cubic cesium hexabromohafnate | r²SCAN | shear modulus of elasticity 6 GPa | E-modulus 16 GPa
Sc2MnOs3 intermetallic [P6_3/mmc, no. 194] | r²SCAN | volume 16 Å³/atom